Computed values

MeSH adsorbed on bare β-Mo2N(001) (coverage 0.69 per nm², intact) was studied in r2SCAN+rVV10 (remark: the surface is metastable, as it has a lower form; at best metastable, as a reacted form is lower in r2SCAN+rVV10), where its deformation energy of the substrate equals 0.13 eV, its adsorbate deformation energy equals 0.01 eV, its adsorbate-surface interaction energy E_int at the adsorbed geometry equals -1.44 eV, its nonlocal correlation contribution to the adsorption energy (dispersion) equals -0.29 eV, its change in zero-point energy upon adsorption equals 0.04 eV and its top harmonic vibrational wavenumber of the adsorbate equals 3132 1/cm.
A Ga atom (with a share of the trapped electrons; neighbours O at 1.85, 1.94 and 1.97 Å; nearest metal Ga at 2.58 Å; 1.32 Å from the defect) at an O vacancy (charge 0; the missing O was bonded to 2 Ga and 1 Zn; nearest metals Ga at 1.3 Å, Ga at 1.3 Å, Zn at 3.0 Å, Zn at 3.0 Å and Zn at 3.5 Å) in amorphous mixed oxide of indium, gallium and zinc in the atomic proportions 1:3:6 was studied in r2SCAN ΔSCF (remark: not checked against measurements; a learned potential made the glass; includes a lasting rearrangement of the glass), where its Ga 2p core-level binding energy shift relative to the Ga average in the defect-free film equals -0.44 eV.
Within r2SCAN molecular dynamics, one impact of a neutral 5 eV Ar atom on graphite(0001) (incident at 45° from the normal, on a line that passes 1.26 Å from C at the top and 0.43 Å from C at the top, slab at 0 K, at the moment of the greatest force on the projectile) (remark: one trajectory, not a mean) is found to have a net force on the projectile of 5.2 eV/Å, a d(projectile–nearest C) of 2.31 angstrom and a vertical distance of the projectile below the host's top atom (negative above it) of -2.10 angstrom.
Si on Zn's site next to a vacancy of Zn in wurtzite ZnO in P63mc (charge +1, spin 1/2, about C1 symmetry, nucleus: O with 3 Zn at 2.00 to 2.01 Å, with the most spin) was studied in DD-PBE0 on HSE06 geometries, where its a_iso(¹⁷O) equals -52.8 MHz, its oxygen-17 anisotropic hyperfine constant b, defined by A∥ = a + 2b equals -125 MHz, its e²qQ/h for ¹⁷O equals -13.1 MHz and its integrated spin magnetization in the atom's Voronoi volume equals 0.854 electrons.
Within r2SCAN on PBEsol geometries, a random distribution of Rh on the Si sublattice of RhSi in Pnma (defect-to-lattice-site ratio 3.0:100, corresponding to 6% of the silicon positions) (remark: a cell changed shape, which a film might not allow) is found to have an approx. Si share of PDOS(EF) of 9 % and an approx. Rh share of PDOS(EF) of 91 %.
Within CCSD(T)//ωB97X-D3(BJ), gaseous IrMeF2 (name: difluoro(methyl)iridium) (remark: not checked against measurements) is found to have a first vertical ionization energy of 9.96 eV, an adiabatic ionisation energy of 9.88 eV, an EA_vert of 1.91 eV, an EA (adiabatic) of 2.25 eV and a vertical electron detachment energy of the anion of 2.50 eV.
the gas-phase dissociation CrO2H(OiPr)⁻ → CrO2H⁻ + OiPr was studied in ωB97M-V//ωB97X-D3(BJ) (remark: not checked against measurements; the double hybrid and the other functionals disagree), where its energy of dissociation at 0 K equals 3.12 eV.
Within HSE06, a Si dangling bond (backed by two Si and one O) near the interface of HfO2/SiO2 on Si(001) (0.6 Å into the Si from interface 1, the upper (001) face of Si against SiO2, total charge 0, reaction: Si• + H2O → Si-OH + H) (remark: one path at one site in one model; the released atom ends up bonded, not free; an end point may not be fully relaxed; the path dips below its end; not checked against measurements) is found to have a reverse activation energy of 0.65 eV.
A surface Ti atom (bonded to 2 H and 8 Si, and to B of the adsorbate; 0.1 Å above the adsorbate-free surface's top heavy atom) beside reacted B2H6 (rearranged) on TiSi2(001) (Strukturbericht C54, clean surface) (surface coverage 0.64 nm⁻²) was studied in r2SCAN on r2SCAN+rVV10 geometries (remark: the thin slab distorts; the surface is metastable, as it has a lower form; other products may be lower), where its Ti Bader charge (ground state) equals 1.33 e and its Bader atomic charge q(Ti) in the core-hole final state, hole charge counted equals 0.93 e.
A Hf atom (in C13H17HfO; bonded to O and 6 C, and to 3 O of the surface) of the adsorbed product of the step O-H* + Hf(MeCp)2Me(OMe) → O-Hf(MeCp)2(OMe)* + CH4 on hydroxylated α-Al2O3(0001) surface with 15.3 bridging OH groups per nm² (surface coverage 0.73 nm⁻²) was studied in HSE06 ΔSCF on r2SCAN+rVV10 geometries (remark: not checked against measurements; the product may have lower forms; less sure for a transition metal in a compound), where its core-level Hf 4f7/2 binding-energy shift (relative to Hf bonded to O and 11 C in gaseous Hf(MeCp)2Me(OMe)) equals -0.70 eV.
An Al substitutional on Ti (Al_{Ti}) in TiTaN2 in I41/amd (ordered phase of the alloy) was studied in optB86b-vdW on r2SCAN geometries (remark: not checked against measurements), where its dissolution energy of Al with elemental bulk Al and Ti as reference states equals 1.58 eV.
Within rev-vdW-DF2 on r2SCAN+rVV10 geometries, one H2O molecule in non-crystalline TiO2 (remark: not checked against measurements; a learned potential made the glass; for the intact gas, which may also react with the glass; in some cells the gas reacts beyond the saddle, or a lower path may be missing, or the gas only turns or shifts at the saddle) is found to have a gas permeation barrier, taken as the maximum insertion energy along the easiest path through the glass with respect to the free gas (median of 5 supercells) of 1.57 eV and a migration barrier from the lowest-energy site to the highest saddle point on the most favorable path through the glass, median across 5 simulation cells of 2.16 eV.
The reaction Ga* + H(Me2amd)(g) → Ga(Me2amd)* + H* (on O) (Me2amd = N,N'-dimethylacetamidinate) at a top Ga atom (originally bonded to 3 O) on clean β-Ga2O3(010) (simulation cell with a 1.37 nm² cross-section parallel to the surface) was studied in rev-vdW-DF2//r2SCAN+rVV10 (remark: not checked against measurements; the surface is metastable, as it has a lower form), where its energy change on ligand uptake equals -3.30 eV.
A vacant C site (Va_{C}) in 3C-SiC in F-43m (ground-state configuration in each charge state) was studied in HSE06 (remark: not checked against measurements), where its lowest principal value of the force dipole tensor at defect charge q = +1, Fermi level at the top of the valence band (positive when it dilates the crystal) equals -5.7 eV, its intermediate principal value of the elastic dipole tensor (positive = expansive) for charge state +1, Fermi level at the VBM equals -5.7 eV and its P_max(q = +1, EF = E_VBM), largest eigenvalue of the elastic dipole tensor (positive = expansion) equals 5.3 eV.
A C atom (in C14H17Ru; bonded to 3 H and C; 4.9 Å above the adsorbate-free surface's top heavy atom) of reacted Ru(EtCp)2 (split into C14H17Ru (on Ir) and H (on Ir)) on bare Ir(111) (coverage 0.98 per nm²) was studied in r2SCAN ΔSCF on r2SCAN+rVV10 geometries (remark: its lab check passed, but had no case like this; other products may be lower; the hole is probably overscreened in this small cell; a charge-transfer final state, so the main line may lie higher), where its C 1s binding energy (referenced to the Fermi level, calibrated to one measured line) equals 285.35 eV.
One Ar atom in a-BN (sp²) (at the bottleneck of one simulation cell, within a ring of 9 B and 9 N, centered 2.13 Å from the nearest atom of the unperturbed glass, shortest contact Ar···N 2.53 Å) was studied in r2SCAN on r2SCAN+rVV10 geometries (remark: not checked against measurements; the glass is a bond-switching model; bonds of the glass change), where its permeation activation energy EP (maximum along the most favorable pathway through the glass, measured from the free gas) equals 1.80 eV.
Within r2SCAN with semicore states, an O atom (bonded to 3 In at 2.04 to 2.09 Å) in amorphous mixed oxide of indium, gallium and zinc in the atomic proportions 2:1:1 (sample 3, generated by quenching, no defect introduced) (remark: such values missed their lab check; a learned potential made the glass) is found to have a ¹⁷O quadrupolar coupling constant C_Q of 6.00 MHz.
One Kr atom in organosilicate glass (SiCOH) in porous form (methyl:Si = 2:3, cell formula Si27C18O45H54) (bottleneck of one cell, d(center–nearest atom) = 2.69 Å in the unperturbed host, guest–host d_min = 2.78 Å for Kr···H) was studied in transition-state theory on r2SCAN+rVV10 (remark: not checked against measurements; the glass is a bond-switching model; uncertain by an order of magnitude or more; a real film may be far more permeable), where its common logarithm of that cell's permeation coefficient in mol/(m s Pa) for a dilute gas at 25 °C equals -11.3, its common logarithm of that cell's permeation coefficient in mol/(m s Pa) for a dilute gas at 200 °C equals -12.1 and its common logarithm of that cell's permeation coefficient in mol/(m s Pa) for a dilute gas at 400 °C equals -12.4.
the aqueous conversion of [As(C2O4)(OH)] (trigonal pyramidal, singlet, ligand bound by 2 carboxyl O) to [As(C2HO4)(OH)2] (trigonal pyramidal, singlet, ligand bound by 1 carboxyl O, protonated at carboxyl O) (balanced by liquid water; ligand, in any protonation state: oxalate) was studied in PBE0-D3(BJ)/SMD//B3LYP-D4 with no outer waters (remark: not checked against measurements), where its standard-state Gibbs free energy change (25 °C) equals 12.1 kJ mol⁻¹.
Ge in Fd-3m (in shear on (110) along [1-10], other stresses relaxed) was studied in r2SCAN, where its initial shear modulus equals 40 GPa.
Within r2SCAN on r2SCAN+rVV10 geometries, intact adsorbed O2 on pristine NiSi(010) in the Pnma setting with b as the smallest lattice parameter (surface coverage 0.89 nm⁻²) (remark: the thin slab distorts; the surface is metastable, as it has a lower form; at best metastable, as a reacted form is lower) is found to have a post-adsorption work function φ of 5.21 eV.
Within r2SCAN on rescaled PBEsol geometries, an unsupported Ø 0.58 nm nanowire with [0001] axial orientation, made of Co in P63/mmc (temperature 300 K, axial current flow, 10 atoms in the 1D unit cell) (remark: not checked against measurements; a lower magnetic state may have been missed; another spin state competes) is found to have a ballistic Landauer conductance of 4.42 G₀, a ballistic conductance per unit cross-sectional area of 1.29 ×10¹⁵ S/m², a Sharvin conductance per unit area relative to the bulk value of 0.944, a conductivity ratio σ/σ_bulk assuming equal, constant relaxation times of 1.28 and a percentage of ballistic conductance carried by majority-spin electrons of 57 %.
Within r2SCAN, Bi at a substitutional site (Bi_{Si}) in Si (net charge +1 e) is found to have a Bi displacement from the ideal lattice site of 0.01 angstrom.
The In-vacancy pair (In_{Hf}–Va_{O}) in monoclinic HfO2 (charge +1, on the O site with 3 Hf at 2.04 to 2.14 Å, atom: In with 6 O at 2.09 to 2.27 Å, part of the defect) was studied in r2SCAN ΔSCF (remark: such values missed their lab check, which had only other elements), where its In 3d binding energy minus that of indium substituting for hafnium in charge state -1 equals 0.83 eV, its initial-state component of the In 3d XPS chemical shift, referenced to indium substituting for hafnium in the -1 charge state equals 0.89 eV and its final-state component of the In 3d CLS (vs. In_Hf with q = -1) equals -0.06 eV.